With DFT (r2SCAN), we obtain for Si on Ga's site with added H near the interface of Al2SiO5 on GaN(0001) (3.5 Å from the Al2SiO5/Ga-face GaN(0001) interface (interface 1), on the GaN side) (remark: one site in one model; not checked against measurements) a binding energy (positive if bound) relative to a free H atom (Fermi level at the CBM of GaN) of 0.95 eV.
With HISS, we obtain for an O vacancy with added H near the interface of SiO2 on Si0.75Ge0.25(001) strained to Si (5.6 Å into the a-SiO2 from interface 1) (remark: one site in one model; not checked against measurements) a binding energy (positive if bound) relative to a free H atom (charge 0 before and after) of 2.02 eV, a binding energy (positive if bound) relative to a free H atom (Fermi level at the VBM of Si0.75Ge0.25) of 2.64 eV, a binding energy (positive if bound) relative to a free H atom (Fermi level at mid-gap of Si0.75Ge0.25) of 2.05 eV and a binding energy (positive if bound) relative to a free H atom (Fermi level at the CBM of Si0.75Ge0.25) of 2.02 eV.